Computed values

Zr on the Hf site paired with Ti on the Hf site in baddeleyite-type hafnium(IV) oxide (charge -1, spin 1/2, about C1 symmetry, nucleus: Hf with 7 O at 2.04 to 2.29 Å, 3.22 Å from the atom with the most spin) was studied in DD-PBE0 on HSE06 geometries (remark: hardly checked against measurements for such a metal; the isotropic part lacks core polarization), where its isotropic hyperfine coupling constant of ¹⁷⁷Hf equals 3.81 MHz and its ¹⁷⁷Hf anisotropic hyperfine parameter b (A∥ = a + 2b) equals 0.18 MHz.
Ag on the Hf site in ordered Hf0.5Zr0.5O2 [Pc, #7] (polar orthorhombic phase, Hf and Zr in alternate (001) planes, charge 0, spin 1/2, about C1 symmetry, nucleus: Hf with 7 O at 2.09 to 2.25 Å, 3.79 Å from the atom with the most spin) was studied in PBEsol on HSE06 geometries (remark: hardly checked against measurements for such a metal; the isotropic part lacks core polarization), where its isotropic hyperfine coupling constant of ¹⁷⁷Hf equals -8.28 MHz and its ¹⁷⁷Hf anisotropic hyperfine parameter b (A∥ = a + 2b) equals 0.84 MHz.
Hf on the Al site paired with Hf on the Al site in 2H-aluminium nitride (charge +1, spin 1/2, about Cs symmetry, nucleus: Hf with 4 N at 2.03 to 2.08 Å, part of the defect and with the most spin, mean of 2 alike) was studied in PBEsol on HSE06 geometries (remark: hardly checked against measurements for such a metal; the orbital term is left out, and may be large; the isotropic part lacks core polarization), where its isotropic hyperfine coupling constant of ¹⁷⁷Hf equals 43.3 MHz and its ¹⁷⁷Hf anisotropic hyperfine parameter b (A∥ = a + 2b) equals 23.7 MHz.
A Si-on-N antisite paired with Hf on the Si site in beta-trisilicon tetranitride (charge 0, spin 1/2, on the N site with 3 Si at a mean 1.74 Å, about C1 symmetry, nucleus: Hf with 4 N at 2.02 to 2.83 Å, part of the defect, 2.68 Å from the atom with the most spin) was studied in r²SCAN on HSE06 geometries (remark: the isotropic part lacks core polarization), where its isotropic hyperfine coupling constant of ¹⁷⁷Hf equals 12.4 MHz and its ¹⁷⁷Hf anisotropic hyperfine parameter b (A∥ = a + 2b) equals 11.9 MHz.
Within DD-PBE0 on HSE06 geometries, Si on the Al site paired with Hf on the Al site in alpha-aluminum(III) oxide [R-3c, #167] (charge +1, spin 1/2, about C3 symmetry, nucleus: Hf with 6 O at 2.04 to 2.07 Å, part of the defect, 2.7 Å from the atom with the most spin) (remark: this charge is never the stable one; the isotropic part lacks core polarization) is found to have an isotropic hyperfine coupling constant of ¹⁷⁷Hf of -0.18 MHz and a ¹⁷⁷Hf anisotropic hyperfine parameter b (A∥ = a + 2b) of 4.15 MHz.
Ni on Hf's site in HfSiO4 [I41/amd] (charge -1, spin 3/2, about Cs symmetry, nucleus: Hf with 8 O at 2.10 to 2.29 Å, 3.5 Å from the atom with the most spin, mean of 2 alike) was studied in PBEsol on HSE06 geometries (remark: hardly checked against measurements for such a metal; the isotropic part lacks core polarization), where its isotropic hyperfine coupling constant of ¹⁷⁷Hf equals -2.28 MHz and its ¹⁷⁷Hf anisotropic hyperfine parameter b (A∥ = a + 2b) equals 0.15 MHz.